Computed values

Zn3MgSr4 (space group Pmm2), point defect Hf_Sr (next to 2 Mg and 5 Zn), 1 in 16 by PBEsol => DOS near EF (about ±0.4 eV) 0.884 states/eV per atom
GdMg3 (space group Fm-3m), point defect Ca_Gd, 1 in 8 by r²SCAN (remark: not the ground state; doubtful) => DOS near EF (about ±0.4 eV) 0.440 states/eV per atom
Al2WV3C2 (space group P3m1) by PBEsol => DOS near EF (about ±0.4 eV) 0.557 states/eV per atom
orthorhombic perovskite VCaO3, point defect Na_Ca, 1 in 8 by r²SCAN => DOS near EF (about ±0.4 eV) 0.352 states/eV per atom
Mg4In2N (space group I41/amd) by WC => DOS near EF (about ±0.4 eV) 0.174 states/eV per atom
Cu4O3 (space group I41/amd), Ge substituting for O (site 2 of 2), 16.7% Ge by HSE12 => DOS near EF (about ±0.4 eV) 0.024 states/eV per atom, spin polarization near the Fermi level -29.70 %, net spin magnetic moment per cell 2 μ_B, largest local spin magnetic moment μ_spin 0.758 μ_B
ZnAuAgPd2 (space group Cmcm) by r2SCAN+SOC => DOS near EF (about ±0.4 eV) 0.254 states/eV per atom, excess enthalpy over a mechanical mixture of I4/mmm Pd2Au2Zn and I4/mmm Pd2Ag2Zn -20.26 meV/atom
Rh6Mg2C (space group Fm-3m), point defect Ge_C, 1 in 4 by LDA => DOS near EF (about ±0.4 eV) 0.874 states/eV per atom